First-principles data

PBE0-D3(BJ)/SMD//B3LYP-D4 predicts that the aqueous cleavage of the Si-C bond of Si(OH)-CH2 at a corner of the cage Si4(CH2)6, whose other corners bear H (a cluster model of SiC) by acid hydrolysis with H3O⁺ (with 3 extra explicit water molecules and 1 M etchant, via a direct route with no adduct, other than the lowest route identified) (remark: this method missed its lab check; probably too high, as the hydronium must stay beside the bond) has a Gibbs free energy of activation ΔG‡ at 25 °C for the greatest climb from the reactants or any previously reached minimum of 161.0 kJ/mol.

PBE0-D3(BJ)/SMD//B3LYP-D4 gives In(OH)₂(H₂O)–PH₂ + H₃O⁺(aq) (In–P acid hydrolysis, InP cluster model) (2 additional explicit water molecules, 1 M etchant, hydrolysis) (remark: this method missed its lab check; the metal has fewer neighbors than in many solids, so may react far more easily than its film; the metal may hold too few waters; ωB97M-V's barriers on metals are below measured ones) a Gibbs free energy of activation ΔG‡ at 25 °C for the greatest climb from the reactants or any previously reached minimum of 72.1 kJ/mol and a lg(k/s⁻¹) per bond from Eyring theory at 25 °C and c(etchant) = 1 mol/L of 0.2.

r2SCAN-D4/SMD//B3LYP-D4 predicts that TiF₃–OTi(OH)₃ + H₃O⁺(aq) (Ti–O acid hydrolysis, TiO₂ cluster model) (3 additional explicit water molecules, 1 M etchant, hydrolysis) (remark: this method missed its lab check; the metal has fewer neighbors than in many solids, so may react far more easily than its film; the metal may hold too few waters; ωB97M-V's barriers on metals are below measured ones; forms with a further bridge, which can be much lower, were left out) has a Gibbs free energy of activation ΔG‡ at 25 °C for the greatest climb from the reactants or any previously reached minimum of 62.0 kJ/mol and a lg(k/s⁻¹) per bond from Eyring theory at 25 °C and c(etchant) = 1 mol/L of 1.9.

r2SCAN-D4/SMD//B3LYP-D4 predicts that the Si(OSiH₃)₂(SiH₃)-H cluster (model of silicon's native oxide) with its Si-H bond oxidized by ClO⁻ in water (3 extra explicit H2O, [etchant] = 1 M, multistep oxidation pathway) (remark: this method missed its lab check; only the oxidant's O transfer was searched, and its Cl transfer may be much faster) has a Gibbs free energy of activation ΔG‡ at 25 °C for the greatest climb from the reactants or any previously reached minimum of 33.8 kJ/mol and a lg(k/s⁻¹) per bond from Eyring theory at 25 °C and c(etchant) = 1 mol/L of 6.9.

ωB97M-V/SMD//B3LYP-D4 predicts that the splitting of the Zn(OH)(H₂O)₂-OZn(OH)(H₂O)₂ cluster at its Zn-O linkage by H₂PO₄⁻ in aqueous medium (model for IGZO, ITO and other In, Ga, Zn or Sn oxides) (3 added explicit waters, c(etchant) = 1 mol/L, via initial addition of the new group to the metal) (remark: this method missed its lab check; the metal has fewer neighbors than in many solids, so may react far more easily than its film; the metal may hold too few waters; ωB97M-V's barriers on metals are below measured ones; forms with a further bridge, which can be much lower, were left out) has a Gibbs free energy of activation ΔG‡ at 25 °C for the greatest climb from the reactants or any previously reached minimum of 21.8 kJ/mol and a lg(k/s⁻¹) per bond from Eyring theory at 25 °C and c(etchant) = 1 mol/L of 9.0.

r2SCAN-D4/SMD//B3LYP-D4 predicts that the aqueous cleavage of the Si-O bond of Si(OH)3-OTi(OH)3 (a cluster model of a silicate of Ti) by HF with H3O⁺ (3 further explicit waters, etchant at 1 mol/L, its parts already together, associative path) (remark: this method missed its lab check; the metal has fewer neighbors than in many solids, so may react far more easily than its film; the metal may hold too few waters; forms with a further bridge, which can be much lower, were left out) has a Gibbs free energy of activation ΔG‡ at 25 °C for the greatest climb from the reactants or any previously reached minimum of 33.5 kJ/mol and a log10 k (Eyring, per bond, k in s⁻¹, 25 °C, 1 M preassociated etchant) of 6.9.

ωB97M-V/C-PCM//B3LYP-D4 gives the aqueous-phase oxidation of Si(OH)₂F-GeH₃ (a model cluster for SiGe) with H₂O₂ at the Si-Ge bond (3 extra explicit H2O, [etchant] = 1 M, multistep oxidation pathway) (remark: this method missed its lab check; ωB97M-V's barriers for Ge and SiGe are far above those from measured etch rates) a Gibbs free energy of activation ΔG‡ at 25 °C for the greatest climb from the reactants or any previously reached minimum of 88.6 kJ/mol and a lg(k/s⁻¹) per bond from Eyring theory at 25 °C and c(etchant) = 1 mol/L of -2.7.

ωB97M-V/C-PCM//B3LYP-D4 predicts that Zn-O bond cleavage in Zn(OH)(H₂O)₂-OIn(OH)₂(H₂O) (a cluster model for In, Ga, Zn or Sn oxides such as IGZO or ITO) by aqueous H₃PO₄ (3 added explicit waters, c(etchant) = 1 mol/L, via initial addition of the new group to the metal) (remark: this method missed its lab check; a lower path may exist; the metal has fewer neighbors than in many solids, so may react far more easily than its film; the metal may hold too few waters; ωB97M-V's barriers on metals are below measured ones; forms with a further bridge, which can be much lower, were left out) has a Gibbs free energy of activation ΔG‡ at 25 °C for the greatest climb from the reactants or any previously reached minimum of 42.1 kJ/mol and a lg(k/s⁻¹) per bond from Eyring theory at 25 °C and c(etchant) = 1 mol/L of 5.4.